Within rMS-RPBEl, AlAu6La2 (P-3m1) is found to have a density of states within about 0.4 eV of the Fermi level of 0.445 states/eV per atom. Within MS-B86bl, Al5MoNbPt (Pmm2) is found to have a density of states within about 0.4 eV of the Fermi level of 0.440 states/eV per atom. Within hybrid DFT (HSE06), a Hf-for-Nb substitution (site 1 of 3) in C2N2Nb3Ta5 (P3m1) (site fraction 1/12) is found to have a density of states within about 0.4 eV of the Fermi level of 0.311 states/eV per atom. Within DFT (PBEsol), Ba2SrPd4Sn3 (P-4m2) is found to have a density of states within about 0.4 eV of the Fermi level of 0.616 states/eV per atom.